Computed values

formula; symmetry; system; theory; γ_surf [J m⁻²]
tetragonal Fe8Ni(110) surface; I4/mmm; film thickness 11.9 Å; EAM (force field); 1.65